DFT results

With ωB97M-V//ωB97X-D3(BJ), we obtain for electron-impact dissociative attachment of COI2 gas forming CI2 and O⁻ (remark: not checked against measurements) a thermochemical threshold at 0 K of 5.95 eV.

With B2GP-PLYP-D3(BJ)//ωB97X-D3(BJ), we obtain for the gas-phase dissociative electron attachment e⁻ + IrCl3(NH2) → IrCl2(NH2)⁻ + Cl (remark: not checked against measurements; spin-contaminated) a thermochemical threshold at 0 K of -0.07 eV.